DFT results

[r²SCAN+U] inverse spinel NiFe2O4 (Imma): free path beyond which half of the heat is carried at 300 K by the Boltzmann equation in r2SCAN+U = 175.5 nm, share of the heat-carrying phonons' scattering that is by four-phonon collisions at 300 K by the Boltzmann equation in r2SCAN+U = 3.7 %, rise in the lattice thermal conductivity in r2SCAN+U at 300 K with one isotope of each element = 0.98 %
[r²SCAN] orthorhombic MgZr₅Ru₆ (No. 71), (123) surface plane: surface energy = 2.32 J/m2
[Boltzmann equation in r²SCAN+rVV10, with Sn's mass set to 28.1] CrSnSe3 (R-3), temperature: 300, mass of: Sn, mass: 28.1 (remark: without scattering by spins): lattice thermal conductivity along b at 300 K by the Boltzmann equation in r2SCAN, with one element's mass changed = 10.81 W/(m K), lattice thermal conductivity along c at 300 K by the Boltzmann equation in r2SCAN, with one element's mass changed = 1.37 W/(m K)
[r²SCAN] monoclinic Sr₄SnN₄ (No. 14): density = 4.96 g/cm³, energy above competing phases = 25 meV/atom, cohesive energy = 3.99 eV/atom
[Meep, on r²SCAN] tetragonal Zr₂Cd (No. 139): contrast of the mask's dense lines = 93.1 %, mask's difference in best focus between two pitches = 11.5 nm
[Boltzmann equation in r²SCAN, with Hg's mass set to 112.4] Hg2Ge2AsP3 (C2), temperature: 300, mass of: Hg, mass: 112.4 (remark: without scattering by electrons): mean lattice thermal conductivity at 300 K by the Boltzmann equation in r2SCAN, with one element's mass changed = 2.99 W/(m K), lattice thermal conductivity in its best direction at 300 K by the Boltzmann equation in r2SCAN, with one element's mass changed = 3.16 W/(m K), lattice thermal conductivity in its worst direction at 300 K by the Boltzmann equation in r2SCAN, with one element's mass changed = 2.90 W/(m K), ratio of the best direction's lattice thermal conductivity to the worst's at 300 K by the Boltzmann equation in r2SCAN, with one element's mass changed = 1.09, mean lattice thermal conductivity with one isotope of each element at 300 K by the Boltzmann equation in r2SCAN, with one element's mass changed = 3.00 W/(m K), lattice thermal conductivity along a at 300 K by the Boltzmann equation in r2SCAN, with one element's mass changed = 2.96 W/(m K)
[strained cells' stresses (r²SCAN+rVV10)] Ba3NbAs3O (Pnma): longitudinal modulus, as AMSET was given it = 64 GPa
[Boltzmann equation in PET-MAD, on a structure that the potential relaxed and DFT didn't] cubic lanthanum stannate (No. 227), temperature: 300, grain: 20: mean lattice thermal conductivity in grains of 20 nm at 300 K by the Boltzmann equation in a learned potential = 2.41 W/(m K)
[r²SCAN] trigonal Tl₂Pt₃SnS₆ (No. 164): theoretical band gap = 1.22 eV
[r²SCAN] rhombohedral Mn₂AlCr₃Se₈ (No. 166): bulk modulus = 74 GPa
[phonons at Γ and the response to a field (r²SCAN)] Sc3InS6 (C2/c), temperature: 900, bands: hse06, carriers: holes, doping: 19: static permittivity, as AMSET was given it = 20.7, polar phonon's effective energy = 40 meV
[r²SCAN+rVV10] tetragonal AgGa₂AsSe₂ (No. 119), (001) surface plane (remark: may be polar): surface energy = 1.13 J/m2
[HSE06] rhombohedral GaAlAsP (No. 160): theoretical least direct gap = 2.07 eV, density = 3.88 g/cm³, energy above competing phases = 34 meV/atom
[r²SCAN] monoclinic Ge(TeO₃)₂ (No. 14): formation energy = -1.34 eV/atom
[HSE06] monoclinic boron carbide (No. 8): net magnetic moment = 0.00 μB/atom
[G₀W₀@r²SCAN] cubic perovskite barium zirconate: theoretical excess of the least direct gap over the band gap by G0W0, before the exciton = 0.31 eV